r²SCAN predicts that an O vacancy with added 2 H near the interface of orthorhombic Hf0.5Zr0.5O2(100) on amorphous SiO2 (1.8 Å into the orthorhombic Hf0.5Zr0.5O2 from interface 1) (remark: one site in one model; the defect moves or rebonds away from this site; the passivant doesn't stay bonded at the defect; not checked against measurements) has a binding energy (positive if bound) relative to 2 free H atoms (Fermi level at the VBM of orthorhombic Hf0.5Zr0.5O2) of 8.80 eV and a binding energy (positive if bound) relative to 2 free H atoms (Fermi level at mid-gap of orthorhombic Hf0.5Zr0.5O2) of 4.35 eV. optB88-vdW//rev-vdW-DF2 gives Ir(CH2CH)(acac)* → Ir(CH2CH)* + acac* on Ir(100) (acac: acetylacetonate) (remark: this method puts whole depositions too far uphill) a reaction energy (each species adsorbed separately) of 0.04 eV. r²SCAN on HSE06 geometries gives a pair made of a substitutional Ca impurity at the Zr site and a substitutional Ta impurity at the Zr site (Ca_Zr–Ta_Zr) in baddeleyite (ZrO2) (charge -2, spin 1/2, about C1 symmetry, nucleus: Zr with 7 O at 2.06 to 2.27 Å, 3.43 Å from the atom with the most spin) (remark: hardly checked against measurements for such a metal; the isotropic part is numerically unsure by about 3 MHz; the isotropic part lacks core polarization; in a test radical the isotropic part was over 25% off the all-electron value) an isotropic ⁹¹Zr hyperfine coupling a of -8.95 MHz. r²SCAN gives the Sb-for-Si substitution at the coincidence interface of Ru(0001) on tetragonal MoSi2(110) (one solute atom per 1.24 nm², matched at 7:19 surface cells, rotated by 4.2°, Ru strained by 1.6% and 1.3%) (remark: not checked against measurements; an idealized interface, with no sites tried inside the Ru; the conductor would break within itself first) a free-surface segregation energy from a substitutional site in bulk MoSi2 (negative if bound) (solute on the MoSi2 fracture surface) of -2.59 eV. r²SCAN on HSE06 geometries predicts that a substitutional Cd impurity at the In site (Cd_In) in cubic In2O3 (charge +1, spin 1, on the In site with 6 O at a mean 2.19 Å, about C2 symmetry, nucleus: In with 6 O at 2.13 to 2.22 Å, 4.33 Å from the atom with the most spin, mean of 2 alike) (remark: a lower, rearranged state exists) has a quadrupole coupling eQVzz/h of ¹¹⁵In of -102 MHz and a net spin on the atom (in its Voronoi cell) of -0.001 electrons. PBEsol on rescaled r²SCAN geometries predicts that a free-standing [100] nanowire (d = 0.45 nm) of orthorhombic TiSi2 [Cmcm] (4 atoms per repeat, as TiSi3) (remark: not checked against measurements; partly reconstructed from the ideal cut) has an excess energy over the bulk crystal (0 K, surplus atoms referred to diamond Si) of 1.779 eV/atom and an excess energy per nominal surface area (0 K, surplus atoms referred to diamond Si) of 2.30 J/m². r²SCAN on r²SCAN+rVV10 geometries predicts that the reaction Si-O + H2S → Si-SH + H-O of one molecule with one Si-O bond in fluorosilicate glass (SiOF) with 7% F (modelled as Si36F8O68) (at the bond with the lowest transition state found) (remark: barely checked against measurements; the glass is a bond-switching model; probably about 0.2 eV too low, to judge by coupled cluster on molecules) has an activation barrier (from the molecule's lowest state beside the bond) of 1.77 eV. r²SCAN+rVV10 gives layered hexagonal (held flat) ZnO with Ca on 25% of the cation sites (clamped to the wurtzite phase's (0001) plane at +3% biaxial strain, one quasi-random Zn36Ca12O48 cell) a mean Bader charge of Zn of 1.28 e, a mean Bader charge of Ca of 1.52 e and a mean Bader charge of O of -1.34 e. r²SCAN predicts that an In atom (with a share of the trapped electrons; neighbours O at 2.09, 2.23, 2.31 and 2.49 Å; nearest metal Ga at 3.34 Å; 3.39 Å from the defect) at interstitial H (charge -1; as a hydroxyl; nearest metals Ga at 2.6 Å, In at 2.7 Å, In at 2.7 Å, In at 2.8 Å and Ga at 3.0 Å) in amorphous In-Ga oxide (In:Ga = 2:1) (remark: such values missed their lab check, which had only other elements; a learned potential made the glass; it may ionize in a larger cell; metals trap two of the electrons, and in HSE06 such forms are almost never as stable as charge +1; the sign means little, as η is near 1) has a quadrupole coupling C_Q of ¹¹⁵In of -218 MHz and a field-gradient asymmetry η of 0.99. LAK on r²SCAN geometries gives an O atom (bonded to 3 In and 1 Zn at 1.97 to 2.27 Å) in a-InZnO (In:Zn = 2:1) (defect-free, quenched sample 4) (remark: such values missed their lab check; a learned potential made the glass) a quadrupole coupling C_Q of ¹⁷O of -2.04 MHz. HISS gives a C_3≡B configuration, B substituting for the dangling-bond Si, near the Al2O3/4H-SiC(0001) interface (0.9 Å into the 4H-SiC from interface 1, the Si face, (0001), of 4H-SiC against Al2O3) (remark: one site in one model; not checked against measurements) a passivation reaction energy (negative if exothermic) exchanging atoms with α-rhombohedral B and Si (Fermi level at mid-gap of 4H-SiC) of -0.16 eV. ωB97X-D3(BJ) predicts that the transition state of the gas-phase ligand exchange Ru(Me-amd)2(CO)2 + BCl3 → Ru(Me-amd)Cl(CO)2 + BCl2N(C(CH3)(NCH3))(CH3) (singlet path, step 2 of 2; Me-amd: N,N'-dimethylacetamidinate) has a Ru-N distance (bond that the reaction breaks) of 2.28 Å, a Ru-N Mayer bond order (bond that the reaction breaks) of 0.23, a B-Cl distance (bond that the reaction breaks) of 3.86 Å, a B-Cl Mayer bond order (bond that the reaction breaks) of 0.00, a Ru-Cl distance (bond that the reaction forms) of 2.36 Å and a Ru-Cl Mayer bond order (bond that the reaction forms) of 0.92. PBEsol on HSE06 geometries predicts that F on N's site next to Li on Ga's site in wurtzite GaN [P63mc] (charge +1, spin 1/2, about Cs symmetry, nucleus: Ga with 4 N at 1.92 to 1.96 Å, 1.95 Å from the atom with the most spin, mean of 2 alike) has a quadrupole coupling eQVzz/h of ⁶⁹Ga of 13.1 MHz and a net spin on the atom (in its Voronoi cell) of -0.002 electrons. r²SCAN predicts that an O atom (neighbours Ga at 1.91 Å (which has 4 O), Zn at 2.02 Å (4 O), Zn at 2.07 Å (4 O), In at 2.21 Å (6 O)) in In-Ga-Zn oxide (amorphous, 2:1:3 metal atomic ratio) (defect-free, quenched sample 3) (remark: not checked against measurements; a learned potential made the glass) has an initial-state O 1s binding-energy shift (relative to its element's mean in the defect-free film) of 0.18 eV. optB88-vdW//rev-vdW-DF2 predicts that the reaction MoOCl3* → MoOCl2* + Cl* on Mo(321) (remark: the same calculation in rev-vdW-DF2 missed its lab check; it probably has a faster way to split; no saddle, as the path falls straight to the products) has an energy of the proposed path's top above the adsorbed reactant of 0.06 eV. r²SCAN predicts that an In atom (bonded to 6 O; 2.72 Å from the defect) at two interstitial H from a split H2 (charge 0; as one H on metal and a hydroxyl; the metals nearest to either H are Zn at 1.6 Å, Zn at 1.9 Å, Ga at 2.3 Å, Zn at 2.5 Å and In at 2.7 Å) in amorphous In-Ga-Zn oxide (In:Ga:Zn = 3:1:2) (remark: such values missed their lab check, which had only other elements; a learned potential made the glass; includes a lasting rearrangement of the glass) has a quadrupole coupling C_Q of ¹¹⁵In of 228 MHz and a field-gradient asymmetry η of 0.47. r²SCAN+rVV10 predicts that the ligand transfer F* + TiCl4 → Cl* + TiFCl3, which hands Cl to a top Y atom (originally bonded to 3 O and 3 F) on F-terminated bixbyite Y2O3(111) (3.1 F nm⁻²) (1.94 nm² cell) (remark: this method missed its lab check on barriers; the products lie above the transition state; the reagent may bind far more strongly at the surface's O; the saddle covers only part of the step) has an activation barrier (from the adsorbed state) of 1.09 eV. HSE06 ΔSCF on r²SCAN geometries predicts that an O atom (neighbours Ga at 1.83 Å (which has 4 O), Zn at 1.92 Å (4 O), Zn at 2.03 Å (4 O), Zn at 2.14 Å (3 O); 2.46 Å from the defect) at an O vacancy (charge 0; the missing O was bonded to 1 Ga and 2 Zn; nearest metals Zn at 1.6 Å, Zn at 1.6 Å, Ga at 2.4 Å, Zn at 2.7 Å and Zn at 2.8 Å) in a-GaZnO (Ga:Zn = 1:5) (remark: not checked against measurements; a learned potential made the glass) has a core-level O 1s binding-energy shift (relative to its element's mean in the defect-free film) of 0.59 eV. GGA-PBEsol predicts that Rh/Nb(110) (single adatom) (remark: the same calculation in r2SCAN+rVV10 missed its lab check on barriers) has a hopping diffusion barrier in the easiest direction of 0.511 eV. LAK on r²SCAN geometries predicts that a Ga atom (bonded to 4 O at 1.81 to 1.88 Å) (the highest in coupling of 3 such) in a-GaZnO (Ga:Zn = 5:1) (defect-free, quenched sample 5) (remark: such values missed their lab check; a learned potential made the glass) has a quadrupole coupling C_Q of ⁷¹Ga of 22.8 MHz. B3LYP-D4/C-PCM gives the first intermediate in the aqueous cleavage of the Si-O bond of Si(C6H5)(OH)2-OSiH3 (a cluster model of a low-k film or a silane's monolayer) by water (3 further explicit waters, in pure water, associative path; at this point: adduct) a Si-O distance (bond to the leaving group) of 1.724 Å. r²SCAN predicts that an O vacancy near the interface of orthorhombic Hf0.5Zr0.5O2(100) on amorphous Al2O3 (0.8 Å into the orthorhombic Hf0.5Zr0.5O2 from interface 1, total charge +1, reaction: H in the O vacancy → the vacancy + H on a nearby anion) (remark: one path at one site in one model; the products have a lower arrangement; not checked against measurements) has a reaction energy (final less initial state) of 3.32 eV. r²SCAN predicts that an In atom (bonded to 5 O; 3.64 Å from the defect) at interstitial H (charge -1; as H on metal; nearest metals Zn at 1.6 Å, Zn at 1.7 Å, Zn at 3.2 Å, Zn at 3.2 Å and Zn at 3.2 Å) in a-InZnO (In:Zn = 1:2) (remark: not checked against measurements; a learned potential made the glass; usually not the lowest form at this charge; without the cell's charged background, about 0.2 eV higher per unit of positive charge; with the core hole its sign may differ) has an initial-state In 1s binding-energy shift (relative to its element's mean in the defect-free film) of 0.15 eV and an initial-state In 1s binding-energy shift (relative to the same atom without the defect) of -0.34 eV. r²SCAN gives polar orthorhombic (Pca21) Hf0.5Zr0.5O2 with uncompensated vacancies on 3.12% of the O sites (clamped to the polar phase's (111) plane at +2% biaxial strain, in its own lowest orientation, one quasi-random Hf16Zr16O62 cell) (remark: not checked against measurements) a theoretical band gap (counting any defect levels) of 1.63 eV. rev-vdW-DF2 gives the surface step WO2Cl2* + H* → WO2Cl* + HCl* on Si-terminated tetragonal WSi2(112) with 7.2 H per nm² already adsorbed (1.24 nm² cell) (remark: this method missed its lab check on clean surfaces' barriers; the layer rearranges into a higher form than its reference, and a lower one may exist) an activation barrier from the separately adsorbed reactants of 1.71 eV and an energy of the transition state less that on the clean surface, both relative to the gas of 0.35 eV. r²SCAN+rVV10 on r²SCAN geometries predicts that an additional ruthenium atom in the amorphous ZrSiO4 matrix (charge +1, mean over cells) (remark: not checked against measurements; a learned potential made the glass; an electronic state is unsure) has a barrier to migrate 10 Å from its lowest site of 1.67 eV. HSE06 on r²SCAN+rVV10 geometries gives a bilayer of MoSiGeN4 (N-Si-N-Mo-N-Ge-N from the bottom) on MoSi2N4 in AbBcBbA CaAbAaC stacking (sites lettered from the bottom, anions in capitals, strained to a common lattice) (remark: not checked against measurements) a theoretical band gap of 1.97 eV. rev-vdW-DF2 gives an ordered monolayer of the alkyne C10H18 (R-C≡CH → RCC* + ½ H2, R = octyl) on bare Al(111) substrate (remark: not checked against measurements; a thicker slab binds a little more weakly; a small difference, which magnifies errors) a reaction energy per added molecule (on going from 3.63 to 4.15 per nm², negative if favourable) of -1.1 eV and a reaction energy per added molecule (on going from 4.15 to 4.84 per nm², negative if favourable) of -0.9 eV. HSE predicts that a substitutional Ca impurity at the Sn site (Ca_Sn) in rutile SnO2 (charge -1, spin 1/2, about Cs symmetry, nucleus: Ca with 6 O at 2.19 to 2.37 Å, part of the defect, 2.37 Å from the atom with the most spin) has a quadrupole coupling eQVzz/h of ⁴³Ca of -3.68 MHz, a field-gradient asymmetry η of 0.19, a net spin on the atom (in its Voronoi cell) of -0.003 electrons, a net s spin on the atom (in its PAW sphere) of -0.001 electrons, a net p spin on the atom (in its PAW sphere) of -0.001 electrons and a net d spin on the atom (in its PAW sphere) of -0.002 electrons. rev-vdW-DF2 predicts that an ordered monolayer of the aminosilane C8H21NSi (O-H* + R-SiMe2(NMe2) → O-SiMe2R* + HNMe2, R = butyl) on α-Al2O3(1-102), hydroxylated with 4.1 singly coordinated (terminal) OH and 4.1 bridging OH per nm² (remark: this kind of calculation missed its lab check) has a packing density with the lowest energy per molecule (out of 2.05 and 2.74) of 2.05 molecules/nm². transition-state theory on PBE0-D3(BJ) predicts that the gas-phase reaction TiCl3(OtBu) → TiCl3(OH) + Me2C=CH2 (remark: not checked against measurements) has a log10 of the high-pressure rate constant in s⁻¹ (300 °C) of -1.0 and a log10 of the high-pressure rate constant in s⁻¹ (400 °C) of 1.3. harmonic transition-state theory on RPBE//rev-vdW-DF2 gives the reaction Ru(C6H6)(chd)* → Ru(cyclo[CH2CHCHCHCHCH])(C6H6)* + H* on Al-terminated RuAl(100) precovered with 6.2 CH3 per nm² (1.61 nm² cell, chd: 1,3-cyclohexadiene) (remark: any barrier to entering the layer is left out; may be too fast, as any rise to the separated fragments isn't counted) a log10 of the reaction probability per collision from the gas (300 °C, if the layer doesn't block it) of -18.3.